First-principles data

## BeSe in F-43m, shifted antiphase boundary on (110), after sliding sideways from the ideal structure, repeated every 30 Å
HSE06 on r2SCAN geometries results
remark: not checked against measurements
calculated bandgap narrowing: 0.084 eV
valence band edge shift with respect to the perfect crystal: 0.078 eV
conduction band offset relative to the perfect crystal (positive upward): -0.006 eV
calculated bandgap of the fault-free crystal: 3.487 eV

## dissociative electron attachment to gas-phase WOF yielding O⁻ and WF
PBE0-D3(BJ)//ωB97X-D3(BJ) results
remark: not checked against measurements
thermochemical threshold at 0 K: 6.17 eV

## substitutional Al on the Ti site in the TiN(111)/m-HfO2(001)/TiN(111) metal–insulator–metal stack, in the outermost electrode layer at interface 1, site coordinated by 1 Hf, 3 N and 1 O, areal density 6.3×10¹³ cm⁻²
LAK results
remark: one site in one model; not checked against measurements
formation energy with E_F pinned to the electrode's Fermi level, against fcc Al and hcp Ti: 1.21 eV

## HCO on Al-terminated RuAl(100)
optB88-vdW//rev-vdW-DF2 results
remark: the same calculation in rev-vdW-DF2 missed its lab check
ΔE_form with CH4, H2O and H2 gases as the energy reference: 1.01 eV

## 4H-SiC in P6_3mc, V_Si-P_Si associate, 4H polytype, charge -1, spin 1, on the hexagonal site of Si and the quasi-cubic site of Si, about Cs symmetry, nucleus: P with 4 C at 1.69 to 1.86 Å, part of the defect, 3.73 Å from the atom with the most spin
DD-PBE0 on HSE06 geometries results
Voronoi atomic spin population ρ: -0.001 electrons

## OH-terminated amorphous SiO2 (4.1 OH nm⁻²), reaction O-H* + Ru(chd)(CO)3 → O-Ru(CO)3(chd·H)* (Ru(chd)(CO)3 = tricarbonyl(1,3-cyclohexadiene)ruthenium) at a full inhibitor layer of butylphosphonic acid (bound by BuPO3H2 + OH* → PC4H10O3* + H2O; 3.4 per nm²), slab cell with a surface area of 1.45 nm²
r2SCAN+rVV10 results
remark: not checked against measurements; from a constrained structure, not a true saddle; one patch of a glass that a learned potential made; the slab has a lower form
apparent activation energy relative to the separated reactants: 4.55 eV
reaction barrier from the adsorbed state: 5.32 eV
shift of the transition-state energy by the inhibitor, inhibited less uninhibited surface, each at its best site: 4.64 eV

## O-deficient site (V_O) with 2 H added, close to the a-HfO2/a-InGaZnO4 interface, at a depth of 6.3 Å in amorphous InGaZnO4 from interface 1
DFT (r2SCAN) results
remark: one site in one model; a nearby site is lower; a lower state of another sort isn't counted; a lower structure may be missing; the passivant doesn't stay bonded at the defect; includes a wider rearrangement of the stack; not checked against measurements
E_b (positive = bound) vs. 2 isolated interstitial H atoms 5.8 Å into a-InGaZnO4, E_F at the VBM of a-InGaZnO4: -0.86 eV
BE (positive if bound) vs. 2 separate interstitial H 5.8 Å into a-InGaZnO4, E_F at the a-InGaZnO4 gap centre: -0.86 eV
binding energy (positive if bound) relative to 2 separate atoms of interstitial H 5.8 Å into the amorphous InGaZnO4, Fermi level at the CBM of amorphous InGaZnO4: -0.86 eV

## amorphous In-Ga-Zn-O (In:Ga:Zn = 2:1:1), O atom (bonded to 2 In and 1 Ga; to 2 In, 1 Ga and 1 Zn without the defect; 1.36 Å from the defect) at interstitial H (charge -1; as a hydroxyl; nearest metals Zn at 2.1 Å, Zn at 2.3 Å, Ga at 2.3 Å, In at 2.7 Å and In at 3.0 Å)
DFT (r2SCAN) results
remark: such values missed their lab check; a learned potential made the glass; it may ionize in a larger cell; metals trap two of the electrons, and in HSE06 such forms are almost never as stable as charge +1
¹⁷O quadrupole coupling constant (C_Q): -2.27 MHz
quadrupolar asymmetry parameter η_Q: 0.44